Simulation summary

Calculations on initially bare Mo(211), after adsorbing 16.5 Br per nm² (0.97 nm² cell) with r2SCAN+rVV10 (remark: a rebuilt layer, which a real surface needn't reach; from a provisional projection; r2SCAN+rVV10's magnetism here may be an artefact) yield an avg. ICOHP (Mo–Mo back bonds, intact), before modification, surface Mo binding 2 added Br of -2.25 eV and a final-state average ICOHP of the unbroken back bonds to Mo of surface Mo atoms having 2 added Br neighbors of -2.23 eV.